Computed values

InAlSnCl6 (space group Pc, #7)
functional: r2SCAN
theoretical density: 2.62 g/cc
E$_{compound}$ − E$_{competing}$ phases: 24 meV per atom
cohesive energy: 3.30 eV/atom

AlCuSe$_4$Si (space group No. 82)
functional: HSE06
computed minimum vertical gap between the valence and conduction bands: 3.24 eV
theoretical density: 4.38 g/cc
E$_{compound}$ − E$_{competing}$ phases: 20 meV per atom
measured: AlCuSe4Si (tetragonal): density 4.23 g/cm³